DFT results

Q: What does r2SCAN meta-GGA give for GdCu18In9Ga8O36 (P3m1)?
A: The energy of formation is -1.43 eV/atom.

Task: estimate the DFT-LDA result for a neutral indium-site vacancy (V_In) in trigonal In2N4Ti3 (P-3m1).
Answer: change of the net moment by a vacancy 0.00 μB

Task: estimate the r2SCAN meta-GGA result for monoclinic BaHfO7SSnSr3 (C2/m).
Answer: shear modulus 63 GPa and Young's modulus 158 GPa

Task: estimate the r2SCAN meta-GGA result for hexagonal B2C2HfTa2 (P-6m2).
Answer: bulk modulus 300 GPa

Task: estimate the HSE06 hybrid DFT result for orthorhombic GeSeTe (I2_12_12_1).
Answer: theoretical band gap 1.30 eV

Task: estimate the r2SCAN meta-GGA result for a (21-34) slab of rhombohedral Al2Mg13O16 (R-3m).
Answer: surface energy 1.81 J/m2

Task: estimate the r2SCAN meta-GGA result for monoclinic CaO9Si4 (C2).
Answer: volume 14.1 Å³/atom

Task: estimate the HSE06+D3 result for rhombohedral GeSi9 (R3m).
Answer: theoretical least direct gap 1.76 eV, theoretical band gap with spin-orbit coupling 0.84 eV and energy above competing phases 16 meV/atom

Task: estimate the r2SCAN meta-GGA result for orthorhombic PPdRh (Pnma).
Answer: energy of formation -0.70 eV/atom

Q: What does r2SCAN meta-GGA give for rhombohedral PdSe (palladium(II) selenide) (R-3m)?
A: The energy of formation is -0.24 eV/atom.

Q: What does r2SCAN meta-GGA give for monoclinic N4Sc4Zr (C2/m)?
A: The shear modulus is 128 GPa and the Young's modulus is 310 GPa.

Task: estimate the r2SCAN meta-GGA result for monoclinic AlCaGeN3 (Cc).
Answer: density 4.02 g/cm³, energy above competing phases 150 meV/atom and cohesive energy 4.93 eV/atom

Q: What does r²SCAN+rVV10 give for triclinic Ga3Li2Mg6NaTe12 (P1)?
A: The energy of formation is -0.80 eV/atom.

Q: What does r2SCAN meta-GGA give for orthorhombic B2NbO6Rb (Cmc2_1)?
A: The energy of formation is -2.62 eV/atom.

Task: estimate the r2SCAN meta-GGA result for cubic CoFe (Fd-3m).
Answer: largest atomic moment 2.86 μB, magnetisation 2.40 T, size of the spin polarisation at Fermi level 59 % and lead of parallel spins over the best other order 269 meV per magnetic atom
In the lab, CoFe (ordered CsCl type, Pm-3m) shows an ordered moment of 3.05 μB (for Fe, approximate). In the lab, CoFe (phase not stated) shows a saturation magnetisation of 2.4 T (approximate value, 50% Co).

Task: estimate the r2SCAN meta-GGA result for CsMg6Ti11Cd3ZnB30 (P3m1).
Answer: energy of formation -0.70 eV/atom